Computed values

surface reaction H2O2(ads) → 2 OH(ads) on Ir(111) with CO preadsorbed at a coverage of 7.8 nm⁻², surface cell area 1.03 nm² by r2SCAN+rVV10//rev-vdW-DF2 (remark: the same calculation in rev-vdW-DF2 missed its lab check on clean surfaces' barriers; the layer rearranges into a higher form than its reference, and a lower one may exist) → activation barrier from the adsorbed reactant 0.08 eV, reverse activation barrier from the separately adsorbed products 2.41 eV